DFT-LDA run on GaPbIO6 (#149) finished: calculated min. direct gap = 2.079 eV
r2SCAN meta-GGA run on NbPt (Pmma), +5.4% shear strain between [010] and [001] (remark: without LO-TO splitting) finished: highest-frequency Γ mode without LO–TO splitting = 206 cm-1
PET-OMAD-S (machine-learned potential) run on Zr5C (#166) finished: enthalpy of formation = -0.30 eV atom⁻¹
r²SCAN+rVV10 run on Ti2MoTe6 (C2/m) finished: enthalpy of formation = -0.57 eV atom⁻¹
DFT-LDA run on Mn2Ru4Al3In3 (I4/mmm), on the lattice of Mn2Fe4Al3In3 finished: magnetization M = 0.50 Bohr magnetons per atom
PET-MAD-S 1.6 (machine-learned potential) run on Ga3Al3Sb5As (P3m1) finished: volume per atom = 28.1 Å3/atom
LAK run on HgCd3Te4 (I-42m) finished: calculated min. direct gap = 0.628 eV; vs experiment: Cd0.75Hg0.25Te (alloy, F-43m): optical gap 1.03 eV (film, electrodeposited, annealed at 300 C, optical absorption)
r²SCAN+D3(BJ) run on NaN3 (#140) finished: static k value = 6.7; vs experiment: NaN3 (R-3m): static permittivity 6.4
r2SCAN meta-GGA run on Ba2ZrTiO6 (#225) finished: enthalpy of formation = -3.51 eV atom⁻¹
PET-MAD-S 1.6 (machine-learned potential) run on W2TiSiC4 (#156), biaxially strained by +2% in the (0001) plane finished: lowest optical phonon frequency at Γ (imaginary shown as negative) = 73.12 cm-1
DFT-LDA run on PdNi2Al (P4/mmm) finished: electronic DOS in a window of about ±0.2 eV centered on the Fermi energy = 1.054 states/eV per atom, average vF = 2.380 10⁵ m/s, DOS spin polarization near EF = -21.72 %, maximum atom-resolved spin moment = 0.215 μB
r2SCAN meta-GGA run on TaCu2Al (#123), using the TaRh2Al cell parameters (remark: doubtful) finished: average vF = 6.346 10⁵ m/s